rhombohedral perovskite AlPrO3 / LDA / maximum local spin moment: 1.968 Bohr magnetons
Sn2GeSSe5, point defect In_{Sn} (next to 2 S and 4 Se) in a sheet, 16.7% In / revPBE+D3(BJ) / maximum local spin moment: 0.136 Bohr magnetons
TiCsI3 (Pm-3m) / RPBE / maximum local spin moment: 1.618 Bohr magnetons
CrBr3 (R-3), sheet, 2 layers / LDA / maximum local spin moment: 2.774 Bohr magnetons
BaI2 (P-62m), point defect Se_{I} (4-fold site), 5.56% Se / PBE (remark: doubtful) / maximum local spin moment: 0.278 Bohr magnetons
NbTa2TiO8(0 1 0) surface (Imm2), 6.9 Å film / PBEsol (remark: doubtful) / maximum local spin moment: 0.477 Bohr magnetons
GaAlFe2F10 (C2/m) / PBE / maximum local spin moment: 3.665 Bohr magnetons / enthalpy of mixing ΔH_mix from the Immm end members FeAlF5 and FeGaF5: 1.278 meV per atom
MnCoF4 (Cmmm), (100) surface, 10.1 Å film / r2SCAN (remark: not the ground state; doubtful: the run may have ended in a false, metastable or unconverged electronic or spin state) / maximum local spin moment: 4.236 Bohr magnetons
monoclinic NiNaO2(1 0 0) surface, 10.1 Å film / r2SCAN / maximum local spin moment: 0.854 Bohr magnetons
CuCdF4 (I4/mcm) / PBE+U / maximum local spin moment: 0.769 Bohr magnetons
Li2MgMn3O8 (R-3m), neutral Mn-on-Li antisite, 28-atom cell / PBE (remark: doubtful) / maximum local spin moment: 3.619 Bohr magnetons
γ-Li3BN2, point defect C_{N}, 1 in 8 / RPBE / maximum local spin moment: 0.186 Bohr magnetons
AlCoBi2O6 (Pmm2) / r2SCAN+rVV10 (remark: not the ground state) / maximum local spin moment: 2.977 Bohr magnetons
O3-type NaCrS2 (R-3m) / PBEsol / maximum local spin moment: 2.889 Bohr magnetons; vs experiment: ordered moment 2.48 μB (for Cr, powder neutron diffraction)
CoLiF4(0 1 0) surface (P21/c), 4.8 Å film / HSE06 (remark: not the ground state) / maximum local spin moment: 3.057 Bohr magnetons
O1-CoO2 (P-3m1) / HSE06 / maximum local spin moment: 1.131 Bohr magnetons